Calculations on the reaction O-H* + SiH2(NEt2)2 → O-SiH2(NEt2)* + HNEt2 (first ligand exchange) on Ge(100) (2×1) dimer surface, one OH and one H per dimer, OH on the same-side atom of successive dimers (in-plane supercell area 1.28 nm²) with HSE06-D3(BJ)//r²SCAN+rVV10 (remark: r2SCAN+rVV10 missed its lab check on barriers; crowded by its periodic images) yield a forward reaction barrier from the adsorbed state of 0.50 eV, a saddle-point energy relative to the separated reactants of -0.43 eV, an energy barrier of the reverse surface reaction, from adsorbed products of 0.99 eV and an overall activation energy, largest rise from any state to a later one, with desorption included of 0.50 eV.
With rev-vdW-DF2//r²SCAN+rVV10, we obtain for the reaction SiHCl(g) + H* → SiH2Cl* (insertion in a surface bond) at a surface Si atom on H-passivated Si(111) (A_cell = 1.15 nm²) (remark: not checked against measurements) a barrier height ΔE‡ referenced to the adsorbed reactant state of 0.04 eV, a relative energy of the TS (separated reactants = 0) of -0.64 eV and a backward energy barrier of 1.67 eV.
With rev-vdW-DF2//r²SCAN+rVV10, we obtain for the etch step (*O)Si(OH)3 + H2O(g) → *OH + Si(OH)4(g) (H2O breaking the last Si-O back bond; once the site has reacted with 2 H2O) on amorphous SiO2 with 4.1 OH per nm² (at the Si that starts bonded to O at 1.62, O at 1.63, O at 1.63 and O at 1.63 Å, whose 1.63 Å bond breaks, 1.45 nm² cell) (remark: r2SCAN+rVV10 missed its lab check on barriers; a higher saddle may lie on the way; one patch of a glass that a learned potential made; one site of one small amorphous model; the surface is metastable, as it has a lower form) a ΔE‡ relative to the adsorbed reactants of 1.59 eV, a relative TS energy (separated reactants = 0) of 0.94 eV and a backward activation energy Ea,b (adsorbed products as reference) of 0.96 eV.
Calculations on the reaction O-H* + Ir(acac)3 → O-Ir(acac)2* + Hacac (first ligand exchange) on hydroxylated monoclinic HfO2(-111), with 2.3 terminal OH and 2.3 bridging OH per nm² (1.31 nm² cell) with HSE06-D3(BJ)//r²SCAN+rVV10 (remark: r2SCAN+rVV10 missed its lab check on barriers; crowded by its periodic images) yield a forward reaction barrier from the adsorbed state of 1.71 eV and a reverse barrier (from the adsorbed state) of 2.62 eV.
Calculations on the ligand transfer O* + CF4 → O-CF3* + F*, which hands F to a top Zn atom (originally bonded to 3 O) on bare (101̄0) face of hexagonal wurtzite ZnO (1.34 nm² slab cell) with ωB97M-V//r²SCAN+rVV10 (remark: not checked against measurements) yield an intrinsic barrier from the adsorbed state of 2.46 eV, a transition-state energy vs. reactants at infinite separation of 2.15 eV, an energy barrier for the back reaction of 3.93 eV and a max_(i<j) (Ej − Ei) along the reaction path of 2.46 eV.
With optB88-vdW//r²SCAN+rVV10, we obtain for the reaction C4H9S* → C4H9* + S* at a full inhibitor layer of butanethiol (bound by BuSH → C4H9S* + ½ H2; 5.9 per nm²) on bare Mo(110) surface (in-plane cell area 1.54 nm²) (remark: r2SCAN+rVV10 missed its lab check on layers' densities and losses; a structure isn't fully relaxed) an activation energy barrier of 0.78 eV.
With ωB97M-V//r²SCAN+rVV10, we obtain for the etch step HF(g) → F (on 1 Ti) + H (on 1 O) (HF splitting its H-F bond, starting over Ti and O) on fluorinated anatase TiO2(001), with 4.7 terminal F per nm² (1.28 nm² slab cell) (remark: not checked against measurements) an intrinsic barrier from the adsorbed state of 0.11 eV, a transition-state energy vs. reactants at infinite separation of -0.21 eV, an energy barrier for the back reaction of 0.67 eV and a max_(i<j) (Ej − Ei) along the reaction path of 0.11 eV.
With RPBE//r²SCAN+rVV10, we obtain for the reaction MoO2Cl2 → MoO2Cl* + Cl* on clean TiN(100) (in-plane cell area 1.16 nm²) (remark: r2SCAN+rVV10 missed its lab check on barriers) a transition-state energy relative to the adsorbed state of 0.84 eV and an ETS − E(separated reactants) of -1.60 eV.